formula	system	method	remark	core-level C 1s binding energy (from the vacuum level of the adsorbate-free surface, calibrated to one measured line) [eV]
OH-terminated amorphous SiO$_2$ (4.1 OH nm⁻²)	C atom (in C4H12NSi; bonded to 3 H and N; one of 2 alike) of the adsorbed product of the step O-H* + SiMe2(NMe2)2 → O-SiMe2(NMe2)* + HNMe2, surface concentration Γ = 0.69 nm⁻²	HSE06 ΔSCF on r2SCAN+rVV10 geometries	its lab check passed, but had no case like this; one small patch, and a learned potential made the glass; the surface is metastable, as it has a lower form; the product may have lower forms	291.27